{"compound": "La6Al3Ga2Ge", "space_group": "#5", "method": "PBEsol", "remark": "doubtful: the cell and its end members may not have kept one structure", "ΔE_mix vs. Amm2 La2AlGa and Amm2 La2AlGe [meV per atom]": -2.428}